First-principles data

optB88-vdW gives Bi substituting for W in WMoS2Te2 (P3m1) (1 in 4) (remark: doubtful: it includes the strain energy of another functional's geometry) an energy of substitution of 3.67 eV.
DFT (LDA) predicts that P at the S position (P(S)) (site 1 of 3) in HfZrS3Se (P3m1) (site fraction 1/12) (remark: doubtful: it includes the strain energy of another functional's geometry) has an energy of substitution of 2.53 eV.
SevenNet-l3i5+D3(BJ) (machine-learned potential) gives Zn at the Ga position (Zn(Ga)) (site 2 of 2) in InGa2Al3P6 (Cm) (site fraction 1/6) an energy of substitution of 0.60 eV.
PET-OMat-S (machine-learned potential) predicts that Si at the Sb position (Si(Sb)) in LiSrSb (Pnma) (site fraction 1/8) has an energy of substitution of 2.14 eV.
PET-OMat-S (machine-learned potential) gives Se at the Te position (Se(Te)) (3-fold site) in Al2Bi2Te3 (R-3m) (site fraction 1/12) an energy of substitution of -0.53 eV.
DFT (LDA) predicts that S at the N position (S(N)) (next to 3 Ge and 1 Zn) in ZnGeN2 (zinc germanium dinitride) (R3m) (site fraction 1/14) (remark: doubtful: it includes the strain energy of another functional's geometry) has an energy of substitution of 1.57 eV.
r2SCAN+D3(BJ) predicts that Al substituting for Ge (site 5 of 15) in SnGe15 (P3m1) (1 in 45) (remark: doubtful: it includes the strain energy of another functional's geometry) has an energy of substitution of 0.17 eV.
r2SCAN+D3(BJ)-ATM predicts that Bi at the Zr position (Bi(Zr)) in rutile-type zirconium(IV) oxide (P4_2/mnm) (site fraction 1/8) has an energy of substitution of 8.52 eV.